alpha-Al2O3, vacancy–F defect pair (V_{O}–F_{O}), charge 0, spin 1/2, about C1 symmetry, nucleus: O with 4 Al at 1.85 to 1.97 Å, 3.37 Å from the atom with the most spin / HSE06 / ¹⁷O principal hyperfine coupling constant (smallest in magnitude): -25.6 MHz / ¹⁷O HFC principal value Aii (second largest in magnitude): -25.7 MHz / principal component of A(¹⁷O) with the largest absolute value: -34.3 MHz / core correction A1c to the ¹⁷O Fermi-contact hyperfine coupling: 1.68 MHz
alpha-quartz SiO2 (space group P3221), C on Si's site next to interstitial Cu, charge +2, spin 1/2, about C1 symmetry, nucleus: O with 2 Si at 1.67 to 1.68 Å and 1 Cu at 1.94 Å, 1.94 Å from the atom with the most spin / HSE06 / ¹⁷O principal hyperfine coupling constant (smallest in magnitude): -12.0 MHz / ¹⁷O HFC principal value Aii (second largest in magnitude): -12.1 MHz / principal component of A(¹⁷O) with the largest absolute value: -26.5 MHz / core correction A1c to the ¹⁷O Fermi-contact hyperfine coupling: 2.75 MHz
bixbyite In2O3 (space group Ia-3), Co on In's site, charge +1, spin 1/2, on the In site with 6 O at a mean 2.18 Å, about S6 symmetry, nucleus: O with 4 In at 2.11 to 2.24 Å, 4.02 Å from the atom with the most spin, mean of 6 alike / HSE06 / ¹⁷O principal hyperfine coupling constant (smallest in magnitude): -0.08 MHz / ¹⁷O HFC principal value Aii (second largest in magnitude): -0.80 MHz / principal component of A(¹⁷O) with the largest absolute value: -1.66 MHz / core correction A1c to the ¹⁷O Fermi-contact hyperfine coupling: -0.08 MHz
monoclinic HfO2 (space group P21/c), Mo substituting for Hf, charge 0, spin 1, about C1 symmetry, nucleus: O with 3 Hf at 2.16 to 2.24 Å and 1 Mo at 2.19 Å, 2.19 Å from the atom with the most spin / HSE06 / ¹⁷O principal hyperfine coupling constant (smallest in magnitude): 0.45 MHz / ¹⁷O HFC principal value Aii (second largest in magnitude): -1.30 MHz / principal component of A(¹⁷O) with the largest absolute value: 5.44 MHz / core correction A1c to the ¹⁷O Fermi-contact hyperfine coupling: -0.03 MHz
HfZrO4 (space group Pc), La substituting for Hf, polar orthorhombic phase, Hf and Zr in alternate (001) planes, charge +2, spin 3/2, about C1 symmetry, nucleus: O with 2 Zr at 2.09 to 2.34 Å, 1 Hf at 2.20 Å and 1 O at 2.25 Å, 2.78 Å from the atom with the most spin / HSE06 (remark: a lower, rearranged state exists; the defect's images may have set the spin's place) / ¹⁷O principal hyperfine coupling constant (smallest in magnitude): 9.09 MHz / ¹⁷O HFC principal value Aii (second largest in magnitude): 9.76 MHz / principal component of A(¹⁷O) with the largest absolute value: -73.1 MHz / core correction A1c to the ¹⁷O Fermi-contact hyperfine coupling: 23.7 MHz
InGaZnO4 (space group P2/m), F on O's site next to N on O's site, Ga and Zn ordered in rows, charge +1, spin 1/2, on the O site with 2 Ga and 2 Zn at a mean 2.03 Å and the O site with 3 In and 1 Zn at a mean 2.12 Å, about Cs symmetry, nucleus: O with 2 Ga at 1.88 to 2.21 Å and 2 Zn at 1.96 to 1.98 Å, 2.79 Å from the atom with the most spin, mean of 2 alike / HSE06 / ¹⁷O principal hyperfine coupling constant (smallest in magnitude): -8.32 MHz / ¹⁷O HFC principal value Aii (second largest in magnitude): -8.50 MHz / principal component of A(¹⁷O) with the largest absolute value: -25.8 MHz / core correction A1c to the ¹⁷O Fermi-contact hyperfine coupling: 4.46 MHz
anatase (TiO2), Cu substituting for Ti, charge -2, spin 1/2, about C2v symmetry, nucleus: O with 2 Ti at 1.86 to 1.93 Å and 1 Cu at 1.96 Å, 1.96 Å from the atom with the most spin, mean of 2 alike / HSE06 / ¹⁷O principal hyperfine coupling constant (smallest in magnitude): -36.6 MHz / ¹⁷O HFC principal value Aii (second largest in magnitude): -37.1 MHz / principal component of A(¹⁷O) with the largest absolute value: -60.1 MHz / core correction A1c to the ¹⁷O Fermi-contact hyperfine coupling: 5.64 MHz
monoclinic ZrO2 (space group P21/c), Zr self-interstitial, charge -1, spin 1/2, about C1 symmetry, nucleus: O with 4 Zr at 2.10 to 2.30 Å, 2.21 Å from the atom with the most spin / HSE06 / ¹⁷O principal hyperfine coupling constant (smallest in magnitude): -7.59 MHz / ¹⁷O HFC principal value Aii (second largest in magnitude): -7.91 MHz / principal component of A(¹⁷O) with the largest absolute value: -18.8 MHz / core correction A1c to the ¹⁷O Fermi-contact hyperfine coupling: 2.25 MHz